First-principles data

Calculations on mobile holes (h⁺) in CuMo$_2$SbO$_8$ (C2/c, no. 15) with r2SCAN + SOC (remark: The undoped crystal's own electrons and holes change the coefficient by 10 μV/K or more up to 10¹⁹ per cm³ at 600 K and up to 10²⁰ at 900 K, and the second set's often at heavier doping and lower temperature too. Those values, of which some even have their sign reversed, hang on the gap, and on giving electrons and holes the same relaxation time. r2SCAN usually makes a gap too narrow. HSE06 gives these bands a gap of 1.51 eV; The holes are so heavy that they may hop rather than move in bands, which the calculation assumes) yield a S at carrier concentration 1e+18 cm⁻³ and T = 600 K of -342 μV K⁻¹, a S at carrier concentration 1e+19 cm⁻³ and T = 600 K of 491 μV K⁻¹, a S at carrier concentration 1e+20 cm⁻³ and T = 600 K of 400 μV K⁻¹ and a S at carrier concentration 1e+21 cm⁻³ and T = 600 K of 200 μV K⁻¹.